ordered AuBr0.5I0.5 [P-421m], -0.5% strain applied along the [110] axis by r2SCAN+D3(BJ) -> strain energy 0.044 meV per atom, uniaxial stress (tension positive) -0.097 GPa
Ba2Rh2Zn [R-3m], -2.4% equibiaxial strain in (0001), other strain components zero by PET-OMat-S (machine-learned potential) -> strain energy 12.31 meV per atom, mean in-plane stress σ_∥ (positive = tensile) -2.436 GPa
thortveitite-type Y2Si2O7, +2% equibiaxial strain in (001), other strain components zero by r2SCAN meta-GGA -> strain energy 10.94 meV per atom, mean in-plane stress σ_∥ (positive = tensile) 6.460 GPa
tetragonal PbTiO3, under biaxial strain of +2% in the (110) plane by DFT-LDA (remark: doubtful: it relaxed to a cell whose proportions differ from the given one's by over 8%) -> strain energy 6.362 meV per atom, mean in-plane stress σ_∥ (positive = tensile) 4.198 GPa
BSiPN4 [R3], +3% biaxial strain in the (10-10) plane by optPBE-vdW -> strain energy 28.55 meV per atom, mean in-plane stress σ_∥ (positive = tensile) 12.46 GPa
gahnite (ZnAl2O4), -2.25% strain applied along the [110] axis by DFT-LDA -> strain energy 4.631 meV per atom, uniaxial stress (tension positive) -6.943 GPa
LiNbO3-type ZnSnO3 [R3c], +3% biaxial strain in the (11-20) plane, other dimensions held by DFT (PBEsol) -> strain energy 23.63 meV per atom, mean in-plane stress σ_∥ (positive = tensile) 10.43 GPa
GeSi2 [Imma], under biaxial strain of -2% in the (001) plane by DFT (PBEsol) -> strain energy 8.534 meV per atom, mean in-plane stress σ_∥ (positive = tensile) -3.360 GPa
LaBiAl2O6 [Imm2], +3% uniaxial strain along [100] by DFT-LDA -> strain energy 9.352 meV per atom, uniaxial stress (tension positive) 8.745 GPa
NiAgCu3 [Imm2], under biaxial strain of +3% in the (001) plane by EAM (force field) -> strain energy 8.343 meV per atom, mean in-plane stress σ_∥ (positive = tensile) 3.352 GPa
InAlPAs [R3m], under biaxial strain of +0.5% in the (0001) plane by GFN1-xTB (tight binding) -> strain energy 0.431 meV per atom, mean in-plane stress σ_∥ (positive = tensile) 0.601 GPa
Ba2Sr2P2O [I4/mmm], under biaxial strain of +2% in the (001) plane by DFT (PBEsol) -> strain energy 7.795 meV per atom, mean in-plane stress σ_∥ (positive = tensile) 2.177 GPa
3R-CuAlO2, under biaxial strain of -1% in the (11-20) plane by PET-MAD-S 1.6 (machine-learned potential) -> strain energy 3.007 meV per atom, mean in-plane stress σ_∥ (positive = tensile) -4.995 GPa
InGa3AlSb5 [R3m], under biaxial strain of +2% in the (0001) plane by PET-OMat-S (machine-learned potential) -> strain energy 6.957 meV per atom, mean in-plane stress σ_∥ (positive = tensile) 1.744 GPa
ScZnAlO4 [R3m], -1.2% uniaxial strain along [0001] by PET-OMat-S (machine-learned potential) -> strain energy 1.041 meV per atom, uniaxial stress (tension positive) -2.511 GPa
BeHg3S4 [I-42m], under biaxial strain of +0.5% in the (001) plane by r2SCAN+D3(BJ)-ATM -> strain energy 0.221 meV per atom, mean in-plane stress σ_∥ (positive = tensile) 0.318 GPa